## Sn2CGe in P3m1, (11-20) surface, 5.9 Å film
DFT (PBE) results
avg. NN distance r_NN: 2.200 Å
film thickness t from the outermost nuclear positions: 5.079 Å
shortest interatomic distance d_min: 1.465 Å

## D023 zirconium trialuminide in #139, (100) face, 6.0 Å film
DFT (PBEsol) results
avg. NN distance r_NN: 2.820 Å
film thickness t from the outermost nuclear positions: 4.183 Å
shortest interatomic distance d_min: 2.789 Å